{"formula": "Cs2PbZnF6", "sg": "P4mm", "xc": "PBE0", "volume [Å³ per atom]": 19.3}